First-principles data

MACE-MPA-0 (machine-learned potential) run on Cs2KNaOI2 (Immm) (remark: doubtful: the cell and its end members may not have kept one structure) finished: E_mix (ref. Cs2K2OI2 and Cs2Na2OI2, both I4/mmm) = 1.148 meV per atom